formula & case & theory & remark & result \\
\hline
•Ge(Ge)_3 with added OH near the interface between SiO2 and Ge(001) & at a depth of 1.0 Å in the Ge from interface 2 & HISS & one site in one model; the site was built around H, so may be tight; a lower structure may be missing; its depth differs with its charge; not checked against measurements & passivation reaction energy (negative if exothermic) exchanging atoms with O2 molecules and H2 molecules at a Fermi level at mid-gap of Ge -3.13 eV; E(products) − E(reactants) for passivation by H2O yielding 1/2 H2, with ε_F at germanium midgap -0.38 eV \\
Si dangling bond (backed by three O) with added OH near the interface of SiO2 on Si0.75Ge0.25(001) strained to Si & at a depth of 3.6 Å in amorphous SiO2 from interface 2 & HISS & one site in one model; the site was built around H, so may be tight; a lower structure may be missing; not checked against measurements & passivation reaction energy (negative = exothermic) with O2 and H2 molecules as reservoirs, E_F at mid-gap of Si0.75Ge0.25 -5.75 eV; passivation reaction energy (negative if exothermic) from H2O, releasing 1/2 H2, Fermi level at mid-gap of Si0.75Ge0.25 -2.99 eV \\